## Sc2NiAs2 in P6_3/mmc
r²SCAN results
electrons per atom (filled shells, As 4p): 4.1
band centre from the Fermi level (filled shells, As 4p): -3.51 eV

## chromium pentafluoride (CrF5) in Pnma
r2SCAN+U+rVV10 results
electrons per atom (filled shells, Cr 3d): 3.6
band centre from the valence band top (filled shells, Cr 3d): -4.49 eV
electrons per atom (filled shells, F 2p): 5.4
band centre from the valence band top (filled shells, F 2p): -3.11 eV

## CaGaTeO5 in C2/c
r²SCAN results
electrons per atom (filled shells, Te 5p): 1.4
band centre from the Fermi level (filled shells, Te 5p): -7.61 eV
electrons per atom (filled shells, O 2p): 5.0
band centre from the Fermi level (filled shells, O 2p): -4.76 eV

## Zr4PdZn in P4/mmm
r²SCAN results
electrons per atom (filled shells, Zr 4d): 3.1
band centre from the Fermi level (filled shells, Zr 4d): -1.65 eV
electrons per atom (filled shells, Pd 4d): 9.2
band centre from the Fermi level (filled shells, Pd 4d): -3.83 eV
electrons per atom (filled shells, Zn 3d): 9.9
band centre from the Fermi level (filled shells, Zn 3d): -7.35 eV

## Sc2HfIr2 in P-3m1
r²SCAN results
electrons per atom (filled shells, Sc 3d): 1.8
band centre from the Fermi level (filled shells, Sc 3d): -2.04 eV
electrons per atom (filled shells, Hf 5d): 3.0
band centre from the Fermi level (filled shells, Hf 5d): -2.88 eV
electrons per atom (filled shells, Ir 5d): 8.1
band centre from the Fermi level (filled shells, Ir 5d): -3.00 eV

## Tl2AcScTe4 in P2/m
r2SCAN+rVV10 results
electrons per atom (filled shells, Ac 5f): 0.5
band centre from the valence band top (filled shells, Ac 5f): -3.43 eV
electrons per atom (filled shells, Te 5s): 1.7
band centre from the valence band top (filled shells, Te 5s): -11.06 eV
electrons per atom (filled shells, Te 5p): 4.5
band centre from the valence band top (filled shells, Te 5p): -2.58 eV

## Ca2PtAu in P2_1/m
r²SCAN results
electrons per atom (filled shells, Pt 5d): 9.5
band centre from the Fermi level (filled shells, Pt 5d): -2.69 eV
electrons per atom (filled shells, Au 5d): 9.8
band centre from the Fermi level (filled shells, Au 5d): -4.92 eV

## Cs2BaPb2Se4 in C2/m
r2SCAN+rVV10 results
electrons per atom (filled shells, Pb 6p): 1.9
electrons per atom (filled shells, Se 4p): 4.9
band centre from the valence band top (filled shells, Se 4p): -1.46 eV

## YRu4As12 in Im-3
r²SCAN results
electrons per atom (filled shells, Y 4d): 1.9
band centre from the Fermi level (filled shells, Y 4d): -3.21 eV
electrons per atom (filled shells, Ru 4d): 7.4
band centre from the Fermi level (filled shells, Ru 4d): -2.11 eV
electrons per atom (filled shells, As 4s): 1.6
band centre from the Fermi level (filled shells, As 4s): -10.78 eV

## rhabdophane-type cerium phosphate
r2SCAN+U results
electrons per atom (filled shells, O 2p): 4.9
band centre from the valence band top (filled shells, O 2p): -4.91 eV

## Tl(HF)2(AsF6) in C2/m
r²SCAN results
electrons per atom (filled shells, Tl 6s): 2.0
band centre from the valence band top (filled shells, Tl 6s): -0.98 eV
electrons per atom (filled shells, Tl 6p): 0.3
band centre from the valence band top (filled shells, Tl 6p): -2.97 eV
electrons per atom (filled shells, As 4s): 0.6
band centre from the valence band top (filled shells, As 4s): -9.47 eV

## Pd2CuAu in R-3m
r²SCAN results
electrons per atom (filled shells, Pd 4d): 9.4
band centre from the Fermi level (filled shells, Pd 4d): -2.37 eV
electrons per atom (filled shells, Cu 3d): 9.8
band centre from the Fermi level (filled shells, Cu 3d): -2.05 eV
electrons per atom (filled shells, Au 5d): 9.7
band centre from the Fermi level (filled shells, Au 5d): -4.18 eV